Computed values

- amorphous ternary oxide containing indium and zinc in a mole ratio of 1 to 5, Zn atom (neighbours O at 1.93, 1.93 and 2.02 Å; nearest metal Zn at 2.74 Å; 1.94 Å from the defect) at an O vacancy (charge +1; the missing O was bonded to 4 Zn; nearest metals Zn at 1.9 Å, Zn at 1.9 Å, Zn at 2.0 Å, Zn at 2.1 Å and Zn at 3.5 Å): HSE06 on r2SCAN geometries (remark: a learned potential made the glass; it may ionize in a larger cell; this form is never the stable one in HSE06) site-projected s spin magnetisation (PAW sphere) 0.036 electrons, n_p↑ − n_p↓ within the atomic PAW sphere 0.042 electrons, d contribution to the atomic spin moment inside the PAW sphere 0.007 electrons
- amorphous In-Ga-Zn oxide (In:Ga:Zn = 3:1:1), In atom (bonded to 5 O at 2.07 to 2.22 Å) (the higher in coupling of 2 such), defect-free, quenched sample 2: r2SCAN with semicore states (remark: such values missed their lab check, which had only other elements; a learned potential made the glass) C_Q (e²qQ/h) of ¹¹⁵In 236 MHz
- transition state in the aqueous cleavage of the Sn-O bond of Sn(OH)3-OSn(OH)3 (a cluster model of SnO2) by acid hydrolysis with H3O⁺, 4 further explicit waters, etchant at 1 mol/L, hydrolysis; at this point: Sn-O breaks: ωB97M-V/SMD//B3LYP-D4 Sn–O(leaving group) Wiberg bond index 0.07, IAO charge on the central Sn atom 1.98 e, IAO-derived partial atomic charge on the O being displaced -0.88 e
- amorphous WO3 with 4.1 OH per nm² (a model of tungsten's native oxide), reaction O-H* + Ru(EtCp)(NC4H4) → O-Ru(EtCp)* + pyrrole (Ru(EtCp)(NC4H4) = (ethylcyclopentadienyl)(pyrrolyl)ruthenium), 1.46 nm² cell: optB88-vdW//r2SCAN+rVV10 (remark: not checked against measurements; one patch of a glass that a learned potential made) reaction energy before product desorption, relative to the separated reactants -1.40 eV, reaction energy between isolated reactants and isolated products -0.49 eV, E_des of the gaseous product 0.92 eV
- iPrOH adsorbed on 4H-SiC(0001), with one H on each top Si atom, 1.02 intact molecules per nm²: RPBE-D3//r2SCAN+rVV10 (remark: not checked against measurements) E_ad (negative values indicate attraction to the surface) -0.26 eV
- low-density amorphous InGaZnO₄ (5.53 g/cm³), Zn atom (bonded to 4 O; 3.88 Å from the defect) at interstitial H (charge +1; as a hydroxyl; nearest metals In at 2.6 Å, In at 2.7 Å, Zn at 2.8 Å, Zn at 3.0 Å and In at 3.1 Å): LAK on r2SCAN geometries (remark: such values missed their lab check; a learned potential made the glass) ⁶⁷Zn quadrupolar coupling constant C_Q 22.7 MHz
- Mg_Si in δ-Ni₂Si(100) (Ni termination, depth 0.6 Å), lattice constants ordered b < a < c: BEEF-vdW on rescaled rev-vdW-DF2 geometries (remark: the same calculation in rev-vdW-DF2 missed its lab check on pure metals) segregation energy ΔE_seg referenced to a like site 3.5 Å beneath the surface (negative values favour this site) -0.05 eV
- clean p(2×2)-reconstructed Si(100) surface with asymmetric dimers, band of the N-C stretch of CH2 bonded to C and N (mixed with the rock of CH3 bonded to C; the lower in wavenumber of 2 such; 2 modes per cell) at the reacting site after the step Hf(NEtMe)4 → Hf(NEtMe)3* + NEtMe*, in-plane cell area of 1.2 nm²: DFT-PBEsol (remark: the product may have lower forms) intensity-weighted ⟨ν̃_harm⟩ 846 cm⁻¹
- N at the Σ9 (221)[1-10] symmetric tilt grain boundary in fcc Cu, one solute atom per 0.77 nm²: DFT-r2SCAN (remark: this method missed its lab check) energy change on moving the solute from an interstitial site in bulk Cu to the most stable segregation site -0.58 eV
- HfO₂ (amorphous, 6.7 surface OH per nm²), C atom (bonded to 2 C and N) of intact adsorbed aniline, adsorbed at a surface density of 0.84 × 10¹⁴ per cm²: r2SCAN+rVV10 (remark: one small patch, and a learned potential made the glass) shortest C-C bond distance 1.39 Å, C-C bond length (max) 1.40 Å, bond length d(C-N) 1.42 Å, z − z(top heavy atom of the adsorbate-free surface) -0.5 Å
- single W adatom on Ru(0001) with Sn in a quarter of its top layer: r2SCAN+rVV10 (remark: this method missed its lab check on metal adatoms; the slab's magnetism may be an artefact; the added element's arrangement is assumed) E_ads (vs. isolated atom, negative = bound) -6.086 eV
- perovskite-structured CaHfO₃, (001) epitaxial film at a biaxial misfit strain of -2%, P21/m phase: DD-PBE0 on r2SCAN+rVV10 geometries (remark: not checked against measurements) calculated band gap E_g 6.7 eV
- gaseous AlBr2I, name: dibromoiodoaluminium: ωB97M-V//ωB97X-D3(BJ) I 5p AO contribution to the ionized MO (vertical ionization) 85 %, Br 4p AO contribution to the ionized MO (vertical ionization) 13 %, root-mean-square (RMS) radius of the orbital from which the electron is removed in vertical ionization 2.0 Å
- β-Si3N4 [P63/m], P on Si's site next to interstitial O, charge 0, spin 1/2, about Cs symmetry, nucleus: N with 2 Si at 1.72 Å, with the most spin: PBEsol on HSE06 geometries a_iso(¹⁴N) 16.7 MHz, ¹⁴N dipolar HFCC A_dip (A∥ = A_iso + 2A_dip) 31.2 MHz, C_Q(¹⁴N) 4.30 MHz, site spin magnetisation (Voronoi-cell integration) 0.660 electrons
- gas-phase reaction [Mg(NCO)2]2 → 2 Mg(NCO)2: PBE0-D3(BJ) (remark: not checked against measurements) enthalpy of dissociation at 298 K 206.2 kJ/mol, entropy change of the reaction at 298 K and 1 bar 154 J/(mol K)
- the gas-phase dissociative ionization e⁻ + Zr(iPr)(OMe)3 → Zr(iPr)(OMe)2⁺ (rearranged) + OCH3 + 2 e⁻: r2SCAN-D4//ωB97X-D3(BJ) (remark: not checked against measurements) thermochemical threshold E_th(0 K) 10.23 eV